DFT results

Crystal  Symmetry  Case  Functional  Result
beta-AlGaO3  C2/m, #12  -  DFT-PBE  lattice parameter a 12.16 Å; b 2.992 Å; unit-cell edge length c 5.785 Å; crystallographic density Dx 4.710 g cm⁻³; average nearest-neighbor distance 1.866 Å; cell angle beta (conventional cell) 104.3 degrees
Sb2STe2  P1, #1  substitutional Sn impurity at the Sb site (site 4 of 6), 1 out of 12  PBE+D3(BJ)  lattice parameter a 4.111 Å; b 10.12 Å; unit-cell edge length c 10.97 Å; mean shortest interatomic distance from the doping site 2.680 Å; change in average atomic volume -0.631 %
Pb2MgSeTe2  P3m1, #156  substitutional Tl impurity at the Pb site (next to 6 Te), 1 out of 8  DFT-PBEsol  lattice parameter a 4.308 Å; unit-cell edge length c 10.80 Å; average distance from the dopant site to its 6 nearest neighbors 3.207 Å; change in average atomic volume -0.515 %
ordered Si0.5Ge0.5  R-3m, #166  -  DFT-r2SCAN  lattice parameter a 3.928 Å; unit-cell edge length c 38.43 Å
trigonal Te  P3121  P substituting for Te, 5.56% P  PBE+D3(BJ)  lattice parameter a 4.356 Å; unit-cell edge length c 5.743 Å; average distance from the dopant site to its 2 nearest neighbors 2.570 Å; change in average atomic volume -2.011 %
WSiC2  R3m, #160  substitutional P impurity at the C site (3-fold site), dopant: P, 12.5%  DFT-PBE  lattice parameter a 3.162 Å; unit-cell edge length c 17.26 Å; average distance from the dopant site to its 3 nearest neighbors 2.185 Å; change in average atomic volume 5.787 %
NiAs-type ZrTe  P63/mmc  Cl substituting for Te, 1 in 18  DFT-PBE  lattice parameter a 3.729 Å; unit-cell edge length c 7.927 Å; average distance from the dopant site to its 6 nearest neighbors 2.875 Å; change in average atomic volume -1.065 %
Li4BaNaSi2  Pmm2, #25  substitutional Ga impurity at the Li site (site 2 of 2), dopant: Ga, 25%  DFT-PBE  lattice parameter a 4.502 Å; b 5.994 Å; unit-cell edge length c 6.653 Å; average distance from the dopant site to its 6 nearest neighbors 2.712 Å; change in average atomic volume -2.511 %
15R-ZnS  -  substitutional P impurity at the S site (site 4 of 5), 1 out of 20  DFT-r2SCAN  lattice parameter a 3.802 Å; unit-cell edge length c 46.97 Å; average distance from the dopant site to its 4 nearest neighbors 2.322 Å; change in average atomic volume 0.118 %
ordered MgSn0.5Ge0.5O3  R3, #146  -  DFT-PBEsol  lattice parameter a 5.131 Å; unit-cell edge length c 13.86 Å
AgCuAl  I4mm, #107  -  DFT-PBE  lattice parameter a 3.156 Å; unit-cell edge length c 8.908 Å; crystallographic density Dx 7.425 g cm⁻³; average nearest-neighbor distance 2.622 Å; min. internuclear distance 2.560 Å
GeTe  -  two-dimensional structure  DFT-PBE  lattice parameter a 4.227 Å; b 4.366 Å; average nearest-neighbor distance 2.741 Å; thickness d from the bottommost to the topmost atom 3.055 Å; mean separation ⟨d⟩ between tellurium and its 3 closest neighbors 2.829 Å